Task: estimate the GGA-PBEsol result for the Ru monomer on a monolayer of Ir strained pseudomorphically to Cu(111) (remark: not checked against measurements; functionals disagree on its spin; the added element's arrangement is assumed).
Answer: E$_d$ (hopping, easiest direction) 0.487 eV

Task: estimate the rev-vdW-DF2 result for one Al adatom on H-terminated Ru(0001) with H in every fcc hollow (remark: the same calculation in r2SCAN+rVV10 missed its lab check on barriers).
Answer: E$_d$ (hopping, easiest direction) 0.193 eV